crystal, system, theory, remark, result
free-standing (110) slab of tetragonal (P42/nmc) HfO2 with 6 cation layers, "indexed on a 3.6 × 3.6 × 5.2 Å cell, with 1 × (O replaced by 2 F) on each face per 26 Å² cell", r²SCAN+rVV10, not checked against measurements; it may have no barrier to the lower form; only metastable, mean bond length in cation plane 1 from the higher-E_vac surface 2.086 Å; mean bond length in cation plane 2 from the higher-E_vac surface 2.156 Å; mean bond length in cation plane 3 from the higher-E_vac surface 2.138 Å; mean bond length in cation plane 4 from the higher-E_vac surface 2.144 Å; mean bond length in cation plane 5 from the higher-E_vac surface 2.160 Å; mean bond length in cation plane 6 from the higher-E_vac surface 2.094 Å
free-standing (112) slab of tetragonal (P42/nmc) ZrO2 with 7 cation layers, "indexed on a 3.6 × 3.6 × 5.2 Å cell, bare", r²SCAN+rVV10, not checked against measurements, average bond length in cation layer 1 from the surface (averaged over both surfaces) 2.095 Å; average bond length in cation layer 2 from the surface (averaged over both surfaces) 2.121 Å; average bond length in cation layer 3 from the surface (averaged over both surfaces) 2.191 Å; average bond length in cation layer 4 from the surface (averaged over both surfaces) 2.116 Å
unsupported 8-cation-layer Hf0.5Zr0.5O2 (110) slab cleaved from the monoclinic P21/c phase, "Hf and Zr in alternate planes, at +1.5% biaxial strain, bare", r²SCAN+rVV10, not checked against measurements, mean bond length in cation plane 1 from the higher-E_vac surface 2.078 Å; mean bond length in cation plane 2 from the higher-E_vac surface 2.137 Å; mean bond length in cation plane 3 from the higher-E_vac surface 2.132 Å; mean bond length in cation plane 4 from the higher-E_vac surface 2.141 Å; mean bond length in cation plane 5 from the higher-E_vac surface 2.139 Å; mean bond length in cation plane 6 from the higher-E_vac surface 2.133 Å